First-principles data

We ran HSE06 + SOC on electrons in the conduction band of CClLa2N3 (Cmmm) and found that its maximum S²σ/τ at 300 K is 6.1 ×10¹⁰ W/(m K² s), its maximum S²σ/τ at 600 K is 16 ×10¹⁰ W/(m K² s) and its maximum S²σ/τ at 900 K is 23 ×10¹⁰ W/(m K² s). When hole-type charge carriers in wurtzite indium(III) antimonide is calculated with r²SCAN + SOC (remark: The undoped crystal's own electrons and holes change the coefficient by 10 μV/K or more up to 10¹⁹ per cm³ at 300 K, up to 10¹⁹ at 600 K and up to 10¹⁹ at 900 K, and the second set's often at heavier doping and lower temperature too. Those values, of which some even have their sign reversed, hang on the gap, and on giving electrons and holes the same relaxation time. r2SCAN can close a real gap. HSE06 gives these bands a gap of 0.12 eV), the maximum S²σ/τ at 300 K is 3.0 ×10¹⁰ W/(m K² s), the maximum S²σ/τ at 600 K is 9.4 ×10¹⁰ W/(m K² s) and the maximum S²σ/τ at 900 K is 18 ×10¹⁰ W/(m K² s).